r2SCANh predicts that cubic BaSnO3 (Pm-3m) (remark: of the electrons alone, at long wavelengths) has a refractive index of 2.02 and a birefringence of 0.000. Experiment gives BaSnO3 (Pm-3m) a refractive index of 2.2 (cubic perovskite, single crystal, at 400 nm).
PBE0 gives monazite LaPO4 (remark: of the electrons alone, at long wavelengths) a refractive index of 1.78 and a birefringence of 0.0581. In experiments on LaPO4 (P21/c), the refractive index is 1.787 (monazite, at 589 nm, middle principal value).